Computed values

HSE06 hybrid DFT run on KNaCdSnS4 (space group C2) (remark: doubtful: it includes the strain energy of another functional's geometry) finished: energy relative to the I-4 order with 100% unlike pairs = 99.64 meV/atom
HSE12s run on AgAlGeO4 (space group C2) (remark: doubtful: it includes the strain energy of another functional's geometry) finished: energy relative to the I-4 order with 100% unlike pairs = 22.27 meV/atom
vdW-DF3-opt1 run on Rb2CdGeSe4 (space group I-4), I-4 order with 33% unlike pairs (remark: doubtful: it includes the strain energy of another functional's geometry) finished: energy relative to the I-4 order with 100% unlike pairs = 94.57 meV/atom
HSE06 hybrid DFT run on CaAgAsS4 (space group C2) (remark: doubtful: the cells may differ in a second way, such as a distortion that only some of them made, so their differences needn't come from the stated change) finished: energy relative to the I-4 order with 100% unlike pairs = -17.79 meV/atom
MACE-MPA-0 (machine-learned potential) run on KGaGeO4 (space group I-4), I-4 order with 33% unlike pairs finished: energy relative to the I-4 order with 100% unlike pairs = 66.22 meV/atom
DFT-LDA run on NaAlSiO4 (space group I-4), I-4 order with 33% unlike pairs (remark: doubtful: it includes the strain energy of another functional's geometry) finished: energy relative to the I-4 order with 100% unlike pairs = 91.63 meV/atom